First-principles data

rock-salt PbTe (No. 225) was studied in r²SCAN+rVV10, where its minimum optical vibrational frequency equals 36 cm⁻¹ and its maximum zone-center phonon frequency with LO-TO splitting equals 119 cm⁻¹.
Ca₂GaSi₃ (No. 160) was studied in r2SCAN, where its cell volume per atom equals 22.4 Å^3/atom.
Within r²SCAN+rVV10, PbThI6 (P-31c) is found to have a cell volume per atom of 44.4 Å^3/atom.
Within G0W0@r²SCAN (with r²SCAN's spin-orbit coupling added), LiAgNb₂O₆ (No. 146) is found to have a calculated spin-orbit-corrected G0W0 minimum direct gap of 3.91 eV and a calculated difference between the direct and fundamental band gaps (G0W0+SOC) of 0.09 eV.
Within r2SCAN, LiLa₂Sn₄ (No. 38) is found to have a calculated band gap of 0.00 eV.
NaBeF₃ (No. 19) was studied in HSE06, where its calculated band gap equals 9.63 eV.
Cs₂AgSbCl₆ double perovskite (No. 225) was studied in r2SCAN, where its r2SCAN electronic dielectric constant equals 4.10.
Ca₄Bi₃Sb (No. 221) (wavelength: 550, thickness: 10) was studied in r²SCAN, for the best-conducting or the mean polarisation, where its lowest plasmon energy for the most conductive or the average polarisation equals 2.17 eV.
Li2NiMnO4 (P2/c) was studied in r²SCAN+U, where its calculated smallest valence-to-conduction band separation at the same k-point equals 2.11 eV.
RbLiSiF₆ (No. 216) was studied in HSE06, where its calculated band gap equals 9.98 eV.
Within r²SCAN+rVV10, AgAsOF₄ (No. 82) is found to have an E_form of -1.75 eV atom⁻¹.
KAlSiO₄ (No. 82) was studied in r2SCAN, where its D_calc equals 2.47 g/cm³, its E_compound − E_competing phases equals 29 meV atom⁻¹ and its E_coh per atom equals 5.92 eV atom⁻¹. Measurements on KAlSiO4 (kaliophilite) find a density of 2.493 g/cm³ (single crystal, natural mineral, specific gravity).